Computed values

| crystal | symmetry | method | theoretical bandgap energy [eV] |
|---|---|---|---|
| AgBa3GaTe5 | Pnma | HSE06 | 1.83 |